First-principles data

the reaction CCCH2CH2CHO* → CCCH2CH2CO* + H* on Ir(100) by r2SCAN+rVV10//rev-vdW-DF2 (remark: the same calculation in rev-vdW-DF2 missed its lab check) -> forward barrier Ea,fwd, referenced to the adsorbed reactant 0.00 eV
AsGa, Ta atom occupying a Ga lattice site, lowest-energy configuration for each charge state by hybrid DFT (HSE06) -> (2+/1+) charge transition level above the VBM 0.16 eV, ∂(ε(+2/+1) − E_VBM)/∂P -20 meV/GPa, pressure coefficient of the (+2/+1) transition level relative to the conduction band, as depth below the CBM 137 meV/GPa
MeNH2 adsorbed on bare monoclinic HfO2(-111), undissociated, 0.76 molecules/nm² by RPA@PBEsol//r2SCAN+rVV10 (remark: not checked against measurements) -> adsorption energy E_ads (negative = exothermic) -1.47 eV
wet-etch step in which HBr in water breaks the In-P bond of the InP cluster model In(OH)₂(H₂O)-PH₂, route starting with metal binding of the new group, in 1 M pre-associated etchant with 3 extra explicit solvent waters by LC-ωPBE-D3(BJ)/SMD//B3LYP-D4 (remark: this method missed its lab check; the change with temperature is unreliable; the metal has fewer neighbors than in many solids, so may react far more easily than its film; the metal may hold too few waters; ωB97M-V's barriers on metals are below measured ones) -> log10(k_Eyring/s⁻¹) per bond at 80 °C with 1 mol/L pre-associated etchant 1.0
amorphous In-Ga-Zn oxide (In:Ga:Zn = 3:2:1), Zn atom (bonded to 4 O at 1.98 to 2.07 Å), defect-free, quenched sample 8 by LAK on r2SCAN geometries (remark: such values missed their lab check; a learned potential made the glass) -> ⁶⁷Zn NMR quadrupolar coupling parameter C_Q 19.9 MHz
amorphous indium gallium zinc oxide with an atomic ratio of In:Ga:Zn = 1:4:1, Ga atom (neighbours O at 1.85, 1.86, 1.92 and 2.00 Å; nearest metal In at 3.15 Å; 2.06 Å from the defect) at an O vacancy (charge +1; the missing O was bonded to 3 Ga; nearest metals Ga at 1.8 Å, Ga at 2.1 Å, Ga at 3.0 Å, Zn at 3.1 Å and Ga at 3.5 Å) by HSE06 on r2SCAN geometries (remark: not checked against measurements; a learned potential made the glass; this method's Ga and In couplings were 30 to 70% too small in two measured radicals; the isotropic part lacks core polarization; this form is never the stable one in HSE06) -> a_iso for ⁶⁹Ga 215 MHz, smallest-magnitude ⁶⁹Ga A-tensor principal value 203 MHz, ⁶⁹Ga hyperfine principal value (intermediate in magnitude) 206 MHz, ⁶⁹Ga hyperfine principal value (largest in magnitude) 236 MHz
hydroxylated bixbyite In2O3(111), with 3.4 bridging OH per nm², C atom (in C4H12NSi; bonded to 2 H, N and C; one of 2 alike) of the adsorbed product of the step O-H* + SiH2(NEt2)2 → O-SiH2(NEt2)* + HNEt2, coverage 0.56 per nm² by PBEsol ΔSCF on r2SCAN+rVV10 geometries (remark: not checked against measurements; the product may have lower forms) -> C 1s binding energy shift relative to the C bonded to 2 H, N and C in SiH2(NEt2)2 vapor -1.19 eV
aqueous reaction H3PO4 + In(OH)2(NHInF2(H2O))(H2O) → P(O)(OH)2(OInF2(H2O)) + In(OH)2(NH2)(H2O), undissociated species, c = 1 mol/L, pure H2O as implicit solvent only by DLPNO-CCSD(T)/CBS//B3LYP-D4 plus ωB97M-V/SMD solvation (remark: checked against only a few measurements) -> free energy of reaction ΔGr (T = 25 °C) -26.5 kJ/mol
reaction Cu(hfac)(cod)* → Cu(cyclo[CCH2CH2CHCHCH2CH2CH])(hfac)* + H* on Al-terminated θ-CuAl2(001), cod: 1,5-cyclooctadiene, hfac: hexafluoroacetylacetonate by harmonic transition-state theory on optB88-vdW//rev-vdW-DF2 (remark: the same calculation in rev-vdW-DF2 missed its lab check on barriers; a bond is so stretched that an adsorbate may be little more than its pieces; a lower path, on which other bonds change too, may exist; it probably has a faster way to split) -> log10 of the forward rate constant in s⁻¹ at 200 °C -1.5, log10 of the forward rate constant in s⁻¹ at 300 °C 1.0, log10 of the forward rate constant in s⁻¹ at 400 °C 2.7
cubic CaF₂, Ir atom occupying a Ca lattice site by hybrid DFT (HSE06) (remark: this charge state isn't settled) -> distance between Ir and its nearest neighbor Ca in the -5 charge state 2.55 Å, displacement of Ir from the lattice site in charge state -5 1.32 Å
SiH₃Cl adsorbate on Si-terminated TaSi₂(101̄2) bearing 9.2 Cl atoms nm⁻², supercell area of 1.53 nm² by RPBE//rev-vdW-DF2 (remark: the same calculation in rev-vdW-DF2 missed its lab check on clean surfaces; the surface itself rearranges; the layer rearranges into a lower form than its reference; may include a further rebuilding of the surface; the layer is metastable) -> E_ads (negative if bound) 0.13 eV
gaseous P(OH), name: hydroxophosphorus by binary-encounter-Bethe (BEB) theory on G0W0 levels//ωB97X-D3(BJ) (remark: not checked against measurements) -> total electron-impact ionization cross section Q_ion(70 eV) 5.64 Å², total electron-impact ionization cross section Q_ion(100 eV) 5.44 Å², total electron-impact ionization cross section Q_ion(200 eV) 4.28 Å², total electron-impact ionization cross section Q_ion(500 eV) 2.50 Å², total electron-impact ionization cross section Q_ion(1000 eV) 1.51 Å²